- near-interfacial V_O in an amorphous La2O3/SiO2 bilayer, both layers amorphous, z = 1.6 Å into amorphous SiO2, with z = 0 at interface 1: TASK (remark: one site in one model; shallow levels aren't counted; the defect moves or rebonds away from this site) stable charge with the Fermi level at the VBM of amorphous La2O3 2 e, stable charge with the Fermi level at the CBM of amorphous La2O3 0.00 e